When the Hf-Fe compound Hf₃Fe [Pm-3n] is calculated with AM05 (remark: not the ground state), the volume is 18.1 A^3/atom.

We ran SevenNet-0 (machine-learned potential) on Sr2ZrSnO6 [C2/m] and found that its volume is 14.1 A^3/atom.